Within r²SCAN+rVV10, initially bare monoclinic WO3(001), after adsorbing 5.5 HF per nm² (1.08 nm² cell) (remark: from a provisional projection) is found to have an arithmetic mean of the F-W ICOHP over added F atoms bonded to 1 W of -5.17 eV and a mean F-W bond order (ICOBI) for added F bonded to 1 W of 0.56.